We ran r2SCAN meta-GGA on tetragonal Rb2UHfO6 in No. 123 and found that its volume is 15.0 Å³ per atom.
When orthorhombic SrNi2Si in No. 59 is calculated with r2SCAN meta-GGA, the volume is 18.3 Å³ per atom.
We ran r2SCAN meta-GGA on rhombohedral Pb3WO6 in No. 146 and found that its volume is 15.9 Å³ per atom.
We ran r2SCAN meta-GGA on tetragonal Ba2TlSn in No. 123 and found that its volume is 38.5 Å³ per atom.